a-HfO2 surface covered with fluorine at 6.7 atoms/nm², reaction F* + HfCl4 → Cl* + HfFCl3, 1.19 nm² cell / r²SCAN+rVV10 (remark: not checked against measurements; one patch of a glass that a learned potential made; the slab has a lower form) / reaction energy (from the separated reactants to the adsorbed products) -1.79 eV / reaction energy (from the separated reactants to the separated products) 0.05 eV / desorption energy of the gaseous product 1.84 eV